DFT results

KBr [Fm-3m], in the KCl lattice; PBE+SOC; mean electron mass 0.36 electron masses [expt.: unstrained KBr (rock salt, Fm-3m): electron mass 0.71 m_e (polaron mass)]
ordered Ge2Sn0.5Si0.5N4 [R3m], (0001)-plane biaxial strain: -0.5%; r²SCAN; mean electron mass 0.39 electron masses
TiSiC2 [P3m1], (11-20) in-plane biaxial strain of -1.5%, no out-of-plane cell relaxation; PBEsol (remark: doubtful: the k-points may have missed a band edge, or a crossing of bands); mean electron mass 0.80 electron masses
SnGe2N4 [Imma], (001) in-plane biaxial strain of +2%, no out-of-plane cell relaxation; PBEsol; mean electron mass 0.12 electron masses
HgPNI2 [Amm2]; rev-vdW-DF2 (remark: doubtful: the k-points may have missed a band edge, or a crossing of bands); mean electron mass 0.81 electron masses
ordered GaP0.2As0.8 [R3m]; PBE; mean electron mass 0.04 electron masses
2H-AgAlO2, (0001)-plane biaxial strain: +1.5%; PBEsol; mean electron mass 0.50 electron masses
AlIn3P4 [P-43m]; PBEsol; mean electron mass 0.09 electron masses
ZrSn4S10 [P-3m1]; GLLB-SC; mean electron mass 0.61 electron masses
BaPbHf2O6 [P4/mmm], +1.8% [100]/[001] shear strain; PBEsol (remark: doubtful); mean electron mass 0.84 electron masses
CuGaAsCl [I2_12_12_1], (100) in-plane biaxial strain of -2.4%, no out-of-plane cell relaxation; PBE; mean electron mass 0.09 electron masses
CsBiF6 [R-3], +5.4% [1-100]/[0001] shear strain; PBE (remark: doubtful: the differences between the cells may be largely numerical noise or rounding); mean electron mass 1.32 electron masses
LuTaO4 [P-4m2]; r²SCAN (remark: doubtful); mean electron mass 0.72 electron masses
ordered W0.25Mo0.75O2 [P-6m2], +2% [1-100] uniaxial strain; LDA; mean electron mass 0.64 electron masses
ilmenite NaBiO3 [R-3], +1.8% [11-20]/[1-100] shear strain; PBE+D3; mean electron mass 0.35 electron masses
ordered MoS0.5Te1.5 [Imm2]; rev-vdW-DF2 (remark: doubtful); mean electron mass 0.67 electron masses